* orthorhombic CaNiIn2 (Cmcm, orthorhombic): r²SCAN resistivity ρa at T = 300 K 15 micro-ohm cm, resistivity ρb at T = 300 K 25 micro-ohm cm, resistivity ρc at T = 300 K 10 micro-ohm cm
* kagome Fe3Sn2: GGA-PBEsol resistivity ρa at T = 300 K 55 micro-ohm cm, resistivity ρc at T = 300 K 46 micro-ohm cm
* tetragonal MoRh2Zn (P4/mmm, tetragonal): r²SCAN resistivity ρa at T = 300 K 12 micro-ohm cm, resistivity ρc at T = 300 K 12 micro-ohm cm
* tetragonal LaIrAs (I41md, tetragonal): r²SCAN resistivity ρa at T = 300 K 110 micro-ohm cm, resistivity ρc at T = 300 K 120 micro-ohm cm
* orthorhombic Fe3B: GGA-PBEsol resistivity ρa at T = 300 K 100 micro-ohm cm, resistivity ρb at T = 300 K 110 micro-ohm cm, resistivity ρc at T = 300 K 88 micro-ohm cm
* rhombohedral LaNi2Si (R-3m, rhombohedral): r²SCAN resistivity ρa at T = 300 K 12 micro-ohm cm, resistivity ρc at T = 300 K 48 micro-ohm cm
* SrHgSn (P63mc): PBEsol + spin-orbit coupling resistivity ρa at T = 300 K 61 micro-ohm cm, resistivity ρc at T = 300 K 130 micro-ohm cm
* tetragonal BaRuP (P4/nmm, tetragonal): r²SCAN resistivity ρa at T = 300 K 39 micro-ohm cm, resistivity ρc at T = 300 K 72 micro-ohm cm
* orthorhombic TiTaB2 (Amm2, orthorhombic): r²SCAN resistivity ρa at T = 300 K 6.6 micro-ohm cm, resistivity ρb at T = 300 K 19 micro-ohm cm, resistivity ρc at T = 300 K 20 micro-ohm cm
* CaPd2As2 (I4/mmm): r²SCAN resistivity ρa at T = 300 K 39 micro-ohm cm, resistivity ρc at T = 300 K 16 micro-ohm cm
* tetragonal LaMg8Zn4 (I4/mmm, tetragonal): r²SCAN resistivity ρa at T = 300 K 20 micro-ohm cm, resistivity ρc at T = 300 K 9.0 micro-ohm cm
* LaCuIn (P-62m): r²SCAN resistivity ρa at T = 300 K 93 micro-ohm cm, resistivity ρc at T = 300 K 54 micro-ohm cm
* EuGe2-type SrGe2: r²SCAN resistivity ρa at T = 300 K 44 micro-ohm cm, resistivity ρc at T = 300 K 120 micro-ohm cm
* tetragonal ZrCuSi2 (P4/nmm, tetragonal): r²SCAN resistivity ρa at T = 300 K 19 micro-ohm cm, resistivity ρc at T = 300 K 36 micro-ohm cm
* tetragonal Co8Ir (I4/mmm, tetragonal): GGA-PBEsol resistivity ρa at T = 300 K 8.4 micro-ohm cm, resistivity ρc at T = 300 K 8.2 micro-ohm cm
* V5RuSi2 (P-4m2): r²SCAN resistivity ρa at T = 300 K 56 micro-ohm cm, resistivity ρc at T = 300 K 40 micro-ohm cm
* tetragonal Ta4Nb (I4/m, tetragonal): r²SCAN resistivity ρa at T = 300 K 21 micro-ohm cm, resistivity ρc at T = 300 K 17 micro-ohm cm
* tetragonal V2O(PO4): GGA-PBEsol resistivity ρa at T = 300 K 310 micro-ohm cm, resistivity ρc at T = 300 K 280 micro-ohm cm
* orthorhombic Ca2Ni2Rh (Immm, orthorhombic): r²SCAN resistivity ρa at T = 300 K 9.4 micro-ohm cm, resistivity ρb at T = 300 K 11 micro-ohm cm, resistivity ρc at T = 300 K 47 micro-ohm cm
* orthorhombic CaPd5As2 (Immm, orthorhombic): r²SCAN resistivity ρa at T = 300 K 92 micro-ohm cm, resistivity ρb at T = 300 K 63 micro-ohm cm, resistivity ρc at T = 300 K 73 micro-ohm cm
* hexagonal YHg3 (P63/mmc, hexagonal): r²SCAN resistivity ρa at T = 300 K 27 micro-ohm cm, resistivity ρc at T = 300 K 28 micro-ohm cm
* ThPt (Cmcm): PBEsol + spin-orbit coupling resistivity ρa at T = 300 K 17 micro-ohm cm, resistivity ρb at T = 300 K 20 micro-ohm cm, resistivity ρc at T = 300 K 18 micro-ohm cm
* orthorhombic SrMg6Zn6 (Immm, orthorhombic): r²SCAN resistivity ρa at T = 300 K 10 micro-ohm cm, resistivity ρb at T = 300 K 16 micro-ohm cm, resistivity ρc at T = 300 K 15 micro-ohm cm
* tetragonal Ir2NbAl (P4/mmm, tetragonal): r²SCAN resistivity ρa at T = 300 K 9.1 micro-ohm cm, resistivity ρc at T = 300 K 8.2 micro-ohm cm
* YCo2B2 (I4/mmm): r²SCAN resistivity ρa at T = 300 K 15 micro-ohm cm, resistivity ρc at T = 300 K 9.6 micro-ohm cm
* orthorhombic Sc3GeN (Cmcm, orthorhombic): r²SCAN resistivity ρa at T = 300 K 21 micro-ohm cm, resistivity ρb at T = 300 K 77 micro-ohm cm, resistivity ρc at T = 300 K 160 micro-ohm cm
* orthorhombic IrPdB (Fdd2, orthorhombic): r²SCAN resistivity ρa at T = 300 K 29 micro-ohm cm, resistivity ρb at T = 300 K 57 micro-ohm cm, resistivity ρc at T = 300 K 33 micro-ohm cm
* orthorhombic YNiGa2 (Cmcm, orthorhombic): r²SCAN resistivity ρa at T = 300 K 16 micro-ohm cm, resistivity ρb at T = 300 K 27 micro-ohm cm, resistivity ρc at T = 300 K 34 micro-ohm cm
* tetragonal Co2FeSi (P4/mmm, tetragonal): GGA-PBEsol resistivity ρa at T = 300 K 12 micro-ohm cm, resistivity ρc at T = 300 K 17 micro-ohm cm
* Ba2IrCu (R3m): r²SCAN resistivity ρa at T = 300 K 28 micro-ohm cm, resistivity ρc at T = 300 K 15 micro-ohm cm
* orthorhombic Hf3B4 (Immm, orthorhombic): r²SCAN resistivity ρa at T = 300 K 9.1 micro-ohm cm, resistivity ρb at T = 300 K 18 micro-ohm cm, resistivity ρc at T = 300 K 22 micro-ohm cm
* tetragonal Ni5Pd3 (P4/mmm, tetragonal): GGA-PBEsol resistivity ρa at T = 300 K 3.8 micro-ohm cm, resistivity ρc at T = 300 K 4.7 micro-ohm cm